## 4H-SiC (space group P6_3mc), C-Cl pair (C_Si–Cl_C), 4H polytype, charge 0, spin 1/2, on the hexagonal site of C and the quasi-cubic site of Si, about Cs symmetry, nucleus: C with 4 Si at 1.83 to 1.91 Å, 1.83 Å from the atom with the most spin, mean of 2 alike
r2SCAN on HSE06 geometries results
remark: in a test radical the isotropic part was over 25% off the all-electron value
carbon-13 contact hyperfine coupling: 27.1 MHz
dipolar part of the ¹³C hyperfine interaction, (A∥ − A_iso)/2: 2.20 MHz

## diamond (C), substitutional Na atom (Na_C), charge 0, spin 3/2, about Td symmetry, nucleus: C with 4 C at 1.52 to 1.54 Å, 3.67 Å from the atom with the most spin, mean of 12 alike
DD-PBE0 on HSE06 geometries results
carbon-13 contact hyperfine coupling: 2.36 MHz
dipolar part of the ¹³C hyperfine interaction, (A∥ − A_iso)/2: 0.51 MHz
Voronoi spin population of the atom: 0.009 electrons